{"compound": "ScAu4Zn3", "space_group": "P4/mmm", "system": "neutral V_{Sc}, 32-atom supercell, referenced to the pure elements", "method": "PBEsol", "defect formation energy [eV]": 2.6}
{"compound": "Ba2SrCaSe4", "space_group": "P2/m", "system": "neutral Ba_{i}, 32-atom supercell, referenced to the pure elements", "method": "r2SCAN", "defect formation energy [eV]": 2.7}
{"compound": "TiTaC", "space_group": "R3m", "system": "neutral V_{Ti} (site 1 of 2), 24-atom supercell, referenced to the pure elements", "method": "r²SCAN+SOC", "remark": "doubtful: it includes the strain energy of another functional's geometry", "defect formation energy [eV]": 4.2}
{"compound": "V4AuAlC2", "space_group": "P-6m2", "system": "neutral Vac_{Al}, 32-atom supercell, referenced to the pure elements", "method": "r2SCAN", "defect formation energy [eV]": 3.1}
{"compound": "TiSn3S8", "space_group": "P3m1", "system": "neutral V_{S} (site 1 of 8), 48-atom supercell, referenced to the pure elements", "method": "LDA", "remark": "doubtful: it includes the strain energy of another functional's geometry", "defect formation energy [eV]": 2.1}
{"compound": "HfNbAu", "space_group": "P4/nmm", "system": "neutral Hf_{Nb}, 24-atom supercell, referenced to the pure elements", "method": "TM", "remark": "doubtful: it includes the strain energy of another functional's geometry", "defect formation energy [eV]": 0.2}
{"compound": "SrPtNiGa2", "space_group": "P4/nmm", "system": "neutral V_{Ga} (4-fold site), 30-atom supercell, referenced to the pure elements", "method": "HSE06", "remark": "doubtful: it includes the strain energy of another functional's geometry", "defect formation energy [eV]": 1.7}
{"compound": "Cs2LiCoC6N6", "space_group": "Fm-3m", "system": "neutral N_{C}, 32-atom supercell, referenced to the pure elements", "method": "HSE06", "remark": "doubtful: it includes the strain energy of another functional's geometry", "defect formation energy [eV]": 0.2}
{"compound": "Sr8AsP5", "space_group": "I-4", "system": "neutral Sr vacancy (site 2 of 2), 28-atom cell, from the pure elements", "method": "LDA", "remark": "doubtful: it includes the strain energy of another functional's geometry", "defect formation energy [eV]": 4.2}
{"compound": "Y2Se3", "space_group": "C2/m", "system": "neutral Y vacancy (site 1 of 3), 30-atom cell, Se-rich", "method": "TM", "remark": "doubtful: it includes the strain energy of another functional's geometry", "defect formation energy [eV]": 3.6}
{"compound": "GaAl2P2As", "space_group": "Cm", "system": "neutral V_{As}, 36-atom supercell, referenced to the pure elements", "method": "r2SCAN", "defect formation energy [eV]": 4.3}
{"compound": "Sc5In2AlN8", "space_group": "P2/m", "system": "neutral H_{i}, 32-atom supercell, referenced to the pure elements", "method": "r2SCAN", "defect formation energy [eV]": 1.5}
{"compound": "In3NPSb", "space_group": "Cm", "system": "neutral Sb_{P} (site 2 of 2), 36-atom supercell, referenced to the pure elements", "method": "r2SCAN", "defect formation energy [eV]": 0.9}
{"compound": "In7P2Sb5", "space_group": "Cm", "system": "neutral V_{P} (site 2 of 2), 42-atom supercell, referenced to the pure elements", "method": "PBEsol", "defect formation energy [eV]": 1.8}
{"compound": "Sr2Ag3Zn4Sn", "space_group": "P-4m2", "system": "neutral Sr vacancy, 30-atom cell, from the pure elements", "method": "PET-OMAD-S (machine-learned potential)", "defect formation energy [eV]": 2.9}
{"compound": "Hf4NbZn5", "space_group": "P4/mmm", "system": "neutral V_{Hf} (next to 5 Hf, 1 Nb and 8 Zn), 40-atom supercell, referenced to the pure elements", "method": "r²SCAN+SOC", "remark": "doubtful: it includes the strain energy of another functional's geometry", "defect formation energy [eV]": 1.8}
{"compound": "titanium trialuminide", "space_group": "R-3m", "system": "neutral V_{Ti}, 36-atom cell, Ti-rich growth conditions", "method": "PBEsol", "defect formation energy [eV]": 2.4}
{"compound": "VMo8", "space_group": "I4/mmm", "system": "neutral Mo vacancy (next to 6 Mo and 2 V), 27-atom cell, Mo-rich", "method": "HSE06", "remark": "doubtful: it includes the strain energy of another functional's geometry", "defect formation energy [eV]": 4.3}
{"compound": "MgPt6Al", "space_group": "P4/mmm", "system": "neutral Pt_{Al}, 32-atom supercell, referenced to the pure elements", "method": "rev-vdW-DF2", "remark": "doubtful: it includes the strain energy of another functional's geometry", "defect formation energy [eV]": 3.2}
{"compound": "potassium hexahydridosilicate", "space_group": "P-3m1", "system": "neutral V_{Si}, 54-atom supercell, referenced to the pure elements", "method": "r2SCAN", "defect formation energy [eV]": 2.1}
{"compound": "YB", "space_group": "R-3m", "system": "neutral B vacancy, 28-atom cell, B-rich", "method": "SG4", "remark": "doubtful: it includes the strain energy of another functional's geometry", "defect formation energy [eV]": 2.4}
{"compound": "V4C3", "space_group": "Cmmm", "system": "neutral C_{i}, 28-atom cell, C-rich growth conditions", "method": "PET-OMat-S (machine-learned potential)", "defect formation energy [eV]": -0.4}
{"compound": "TiCu9In2", "space_group": "C2/m", "system": "neutral Cu_{In}, 36-atom supercell, referenced to the pure elements", "method": "r²SCAN+rVV10", "defect formation energy [eV]": 0.6}
{"compound": "Mg2FeCo3", "space_group": "R-3m", "system": "neutral Co-on-Fe antisite, 24-atom cell, from the pure elements", "method": "PET-OMat-S (machine-learned potential)", "defect formation energy [eV]": -0.1}